Calculated properties

At the r2SCAN with spin–orbit coupling level, holes in ZrMo2O8 in C2/c shows a Seebeck coefficient at 900 K (doping 1e+18 per cm³) of 845 μV/K, a Seebeck coefficient at 900 K (doping 1e+19 per cm³) of 646 μV/K, a Seebeck coefficient at 900 K (doping 1e+20 per cm³) of 448 μV/K and a Seebeck coefficient at 900 K (doping 1e+21 per cm³) of 251 μV/K.
According to r²SCAN, Ag3PdSc3O8 (silver palladium scandium oxide) in C2/m has an electronic permittivity of 5.52, an ionic permittivity of 6.70, a refractive index of 2.35, a birefringence of 0.181, a reflectance below the gap of 0.162 and an electronic polarisability of 30.6 Å³ per formula unit.